Computed values

1. cubic BaSnO3 in Pm-3m, +0.5% uniaxial strain along [111]: rigid-ion Morse (force field) strain energy 0.263 meV/atom, uniaxial normal stress (compression negative) 1.201 GPa
2. orthorhombic ordered Ge₀.₃₇₅Si₀.₆₂₅ in Pmm2, (001) plane strained biaxially by +2%: GFN1-xTB (tight binding) strain energy 6.478 meV/atom, mean in-plane normal stress in the tension-positive convention 2.216 GPa
3. trigonal InAlNSb in P3m1, +1% [0001] uniaxial strain: PET-OMat-S (machine-learned potential) strain energy 0.804 meV/atom, uniaxial normal stress (compression negative) 1.145 GPa
4. Cd5HgSe6 in Cm, +2.4% uniaxial strain along [100], other dimensions held: Stillinger-Weber (force field) strain energy 4.521 meV/atom, uniaxial normal stress (compression negative) 2.126 GPa
5. CuAu-I-type GaSb₀.₅As₀.₅, (110) plane strained biaxially by -1.6%: GGA-PBE strain energy 3.965 meV/atom, mean in-plane normal stress in the tension-positive convention -1.484 GPa
6. γ′-Fe₃PdN, (001) plane strained biaxially by -1.2%: GGA-PBE (remark: doubtful) strain energy 3.807 meV/atom
7. rhombohedral Ta₃Ti₂V₂C₇ in R3̄m, (112̄0) plane strained biaxially by -1.5%: PET-MAD-S 1.6 (machine-learned potential) strain energy 7.090 meV/atom, mean in-plane normal stress in the tension-positive convention -7.604 GPa
8. Tl2MgZnH6 in Fm-3m, +2.4% biaxial strain in the (110) plane, other dimensions held: GGA-PBEsol strain energy 4.560 meV/atom, mean in-plane normal stress in the tension-positive convention 2.658 GPa